DFT results

compound & space group & system & theory & remark & result \\
\hline
AgCu₃N₄C₄O₄ & P1̄ & - & rev-vdW-DF2 & - & electron band mass 0.73 m0 \\
V$_2$MoAu & - & film, in (100) orientation,, about 9 Å thick (on the ordered crystal's own axes), with Pt for the outermost Au & DFT-PBEsol & - & avg. NN distance r$_{NN}$ 2.549 Å; geometric thickness (center to center of the outermost atoms) 7.796 Å; distance from a substituent to the closest unsubstituted atom of the slab 2.507 Å \\
Zr2Sn & P4/nmm & (100) surface, 10.2 Å film & MACE-MPA-0 (machine-learned potential) & - & surface formation energy 1.44 J/m² \\
fluorite-type PtSn$_2$ & - & antimony at the platinum position, 1 in 8 & DFT-PBEsol & doubtful & substitution energy E$_{sub}$ 2.82 eV \\
cubic Sc$_6$Si$_2$C(111) surface & #225 & 10.0 Å film & DFT-r2SCAN & - & surface formation energy 1.25 J/m² \\
monoclinic PtNi$_6$Zn$_2$(100) surface & #12 & 15.1 Å film & BEEF-vdW & - & magnetization M 0.27 μB/atom \\
rhombohedral Co$_3$GaAl$_3$ & #166 & neutral gallium-on-cobalt antisite defect, 28-atom cell, from the pure elements & DFT-HSE06 & doubtful: it includes the strain energy of another functional's geometry & E$_{form}$ 1.55 eV \\
orthorhombic ScZr$_7$ & #71 & neutral zirconium-site vacancy (next to 2 Sc and 9 Zr), 24-atom cell & DFT-r2SCAN & - & mean outward NN displacement Δr around the defect -0.051 Å; maximum host-atom displacement 0.361 Å \\
monoclinic MoWCo$_3$Pt$_4$ & #8 & - & DFT-PBEsol & - & average volume per atom 13.5 Å³/atom \\
HfZr4Zn3 & P4/mmm & W substituting for Zr (next to 4 Hf, 4 Zn and 4 Zr), 1 in 16 & DFT-PBEsol & - & substitution energy E$_{sub}$ 1.20 eV \\
La$_2$Sc & - & film, in (110) orientation,, about 10 Å thick, with Ag for the outermost La & HISS & - & mean density of states in a window of roughly ±0.2 eV centred on E$_F$ 0.919 states/eV per atom \\
Zr$_2$InN MAX phase & - & carbon at the nitrogen position, 1 in 8 & DFT (LDA) & - & mean density of states in a window of roughly ±0.4 eV centred on E$_F$ 0.400 states/eV per atom \\
hexagonal Ca$_3$RhGa$_3$Ge$_2$(10$\bar{1}$0) surface & #189 & 11.9 Å film & optB88-vdW & - & mean density of states in a window of roughly ±0.2 eV centred on E$_F$ 0.593 states/eV per atom \\
tetragonal Ti$_2$Ir$_6$B & #123 & neutral iridium-on-titanium antisite defect, 36-atom cell & HSE03 & - & mean density of states in a window of roughly ±0.4 eV centred on E$_F$ 0.478 states/eV per atom \\
kappa-Zr$_9$Mo$_4$O$_3$ & - & fluorine at the oxygen position, 1 in 6 & DFT-PBEsol & - & mean density of states in a window of roughly ±0.4 eV centred on E$_F$ 0.700 states/eV per atom \\
tetragonal Zr$_2$TaSi$_2$(100) surface & #127 & 17.1 Å film & DFT-r2SCAN & - & surface formation energy 2.71 J/m² \\
orthorhombic ordered Cs$_{0.2}$Rb$_{0.8}$I & #71 & - & optB88-vdW & - & electron band mass 0.34 m0 \\
monoclinic SnWMoS$_6$ & #8 & - & rVV10 & - & shear modulus (VRH average) 22.34 GPa; VRH Young's modulus 56.71 GPa; Poisson's ratio (Voigt–Reuss–Hill average) 0.269 \\
NaLiMnBr2Cl2 & Pm & - & DFT-HSE06 & - & shear modulus (VRH average) 10.94 GPa; VRH Young's modulus 27.58 GPa; largest on-site spin moment 4.631 μ_B; energy relative to the composition-weighted average of Li$_2$MnBr$_2$Cl$_2$ and Na$_2$MnBr$_2$Cl$_2$ in their Pmm2 forms -1.370 meV/atom; Poisson's ratio (Voigt–Reuss–Hill average) 0.261; longitudinal sound speed in the polycrystalline material 3.328 km/s \\
cubic YbPt$_3$(111) surface & #221 & 4.7 Å film & DFT-PBEsol & doubtful & mean density of states in a window of roughly ±0.2 eV centred on E$_F$ 4.360 states/eV per atom \\
cubic TiCu$_2$Ga(110) surface & #225 & 4.2 Å film & DFT-r2SCAN & - & avg. NN distance r$_{NN}$ 2.549 Å; extent of the slab's atomic coordinates along the surface normal 2.611 Å; minimum distance between any two atoms 2.505 Å \\
Sr2AlNbO6 & Fm-3m & Ru substituting for Al, 1 in 4 & TM & - & net magnetic moment of the simulation cell (spin only) 0.999 μ_B; largest on-site spin moment 0.768 μ_B \\
tetragonal Sr$_2$Cu(101) surface & #140 & 12.9 Å film & mBEEF & doubtful: it includes the strain energy of another functional's geometry & surface formation energy 0.36 J/m² \\
tetragonal Ag$_2$AlBSe$_4$ & #82 & - & DFT-r2SCAN & doubtful & hole conductivity effective mass (directional harmonic mean) 0.752 m0 \\